DFT results

Formula	Space group	System	Functional	Remark	Result
2H-molybdenum(IV) sulfide	P6_3/mmc	Sc-for-Mo substitution (Sc_Mo)	DD-RSH-CAM	this method missed its lab check	most positive stable charge 0.00 e; lower end of the stable charge-state range -2 e
sinoite (disilicon dinitride oxide)	-	Cl in an interstitial position (Cl_i)	HSE06 hybrid DFT	a lower state may be missing; this method missed its lab check	most positive stable charge 1 e; lower end of the stable charge-state range -1 e
IGZO	R3m	Zr-for-Ga substitution (Zr_Ga)	DD-RSH-CAM	a further charge may be stable; this method missed its lab check	most positive stable charge 1 e; lower end of the stable charge-state range 0.00 e
β-trisilicon tetranitride	P6_3/m	vanadium-for-Si substitution	DD-RSH-CAM	this method missed its lab check	most positive stable charge 1 e; lower end of the stable charge-state range -2 e
B-Ta2O5	C2/c	interstitial H	r2SCAN with HSE06 band edges	a lower state may be missing; not checked against measurements	most positive stable charge 1 e; lower end of the stable charge-state range -1 e
LiNbO3-type lithium metatantalate	-	Ru-for-Li substitution (Ru_Li)	HSE06 hybrid DFT	a further charge may be stable; the carriers may be the host's own; a charge may not be stable	most positive stable charge 5 e
rhombohedral yttrium oxide fluoride	-	Sn-for-Y substitution (Sn_Y)	DD-RSH-CAM	this method missed its lab check	most positive stable charge 1 e; lower end of the stable charge-state range -1 e
3C-carborundum	F-43m	Co-for-Si substitution (Co_Si)	HSE06 hybrid DFT	this method missed its lab check	most positive stable charge 1 e
monoclinic hafnium dioxide	P2_1/c	P-for-O substitution (P_O), 4e site, 3 Hf + 1 O neighbors, mean distance 2.19 Å	HSE06 hybrid DFT	a further charge may be stable; not checked against measurements	most positive stable charge 5 e; lower end of the stable charge-state range -1 e
wurtzite indium(III) nitride	-	As in an interstitial position (As_i)	r2SCAN with HSE06 band edges	a lower state may be missing; a further charge may be stable; this method missed its lab check	most positive stable charge 3 e; lower end of the stable charge-state range 0.00 e
ZrO2	Pca21	interstitial Al	DD-RSH-CAM	a lower state may be missing; a further charge may be stable; this method missed its lab check	most positive stable charge 3 e; lower end of the stable charge-state range -1 e
α-Al2O3	R-3c	interstitial Mo	HSE06 hybrid DFT	a lower state may be missing; the carriers may be the host's own; a charge may not be stable; this method missed its lab check	most positive stable charge 6 e